rhombohedral K2SrSnBr6 (R3), Sb at the Sn position (Sb_Sn), 1 out of 4 / r²SCAN / net μ_spin per cell 1 μ_B / highest spin magnetic moment among all atomic sites 0.465 μ_B
orthorhombic In5Al (Fmmm) / HSE / near-Fermi-level density of states (DOS, window half-width ≈ 0.4 eV) 0.391 states/eV per atom
CeU3B3C5 (Pmm2) / SevenNet-0 (machine-learned potential) / elastic-constant Debye temperature TD 379.6 K
orthorhombic WMo3Se4Te4 (Pmm2), neutral Te vacancy (V_Te) (next to 3 Mo), cell size N_atoms = 24 / rVV10 / theoretical HOMO-LUMO energy gap ΔEHL 0.052 eV
zircon-type scandium arsenate, Si at the As position (Si_As), x_Si = 25% / GGA-PBEsol / net μ_spin per cell 1 μ_B / highest spin magnetic moment among all atomic sites 0.157 μ_B
orthorhombic SiS2 (Ibam), Mg substituting for Si, 1 in 12 / r2SCAN+D3(BJ) / net μ_spin per cell 2 μ_B / highest spin magnetic moment among all atomic sites 0.203 μ_B
rhombohedral MgZn3C4N8 (R-3m) / GGA-PBEsol / enthalpy of formation -0.19 eV/atom
monoclinic Y2Ru2BSi2 (C2/m), Cl at the B position (Cl_B), 1 out of 4 / r²SCAN / cell parameter a 10.89 Å / lattice constant b 4.138 Å / lattice parameter c 6.923 Å / average bond length at the dopant site (2 nearest neighbors) 2.245 Å / relative change in volume per atom 1.808 %